Simulation summary

Au7AgCoSn3 intermetallic (No. 44) / optB88-vdW (remark: doubtful) / density of states within about 0.4 eV of the Fermi level: 0.490 states/eV per atom / spin polarisation near the Fermi level: -36.49 %
Hf4Mn2Fe3Co3 intermetallic (No. 166) / r²SCAN / density of states within about 0.4 eV of the Fermi level: 0.657 states/eV per atom / spin polarisation near the Fermi level: -7.96 % / largest spin moment on one atom: 2.555 μB
tin tungsten selenide SnW2Se8 (No. 164) / rev-vdW-DF2 / density of states within about 0.4 eV of the Fermi level: 0.545 states/eV per atom
Ni7Ca3SiGe (No. 166), R-3m order with 100% unlike pairs / r2SCAN+rVV10 / density of states within about 0.4 eV of the Fermi level: 0.544 states/eV per atom / energy relative to the R3m order: 0.063 meV/atom